Computed values

With r2SCAN+rVV10, we obtain for Si-doped monoclinic Hf0.5Zr0.5O2 (P21/c) with 6.25% of cation sites substituted (in-plane lattice fixed to the polar phase's (111) plane at +1% biaxial strain, most stable orientation of this phase, one Hf15Zr15Si2O64 special quasirandom structure) (remark: the monoclinic phase is strongly distorted) a Born effective charge Z* of Si (average) of 4.13 e, a Born effective charge Z* of Hf (average) of 5.23 e, a Born effective charge Z* of Zr (average) of 5.31 e and a Born effective charge Z* of O (average) of -2.60 e. With r2SCAN+rVV10, we obtain for Si-doped monoclinic HfO2 (P21/c) with 6.25% of cation sites substituted (in-plane lattice fixed to the polar phase's (111) plane at -3% biaxial strain, most stable orientation of this phase, one Hf30Si2O64 special quasirandom structure) (remark: the monoclinic phase is strongly distorted) a Born effective charge Z* of Si (average) of 4.11 e, a Born effective charge Z* of Hf (average) of 5.13 e and a Born effective charge Z* of O (average) of -2.53 e.